| compound | system | method | remark | log10 of the unblocked reaction probability per gas-surface encounter at 300 °C (no blocking by the layer) |
|---|---|---|---|---|
| reaction Ir(C2H4)2(Cp)* → Ir(cyclo[CCHCHCHCH])(C2H4)2* + H* on Ir(211) precovered with 7.7 NH per nm² | in-plane cell area 1.82 nm² | harmonic transition-state theory on RPBE//rev-vdW-DF2 | any barrier to entering the layer is left out; may be too fast, as any rise to the separated fragments isn't counted | -30.8 |